Computed values

1. TiRu2Ni3Al4, (110) film, about 8 Å thick, with Pt for the outermost Al: PBEsol density of states within about 0.2 eV of the Fermi level 0.821 states/eV per atom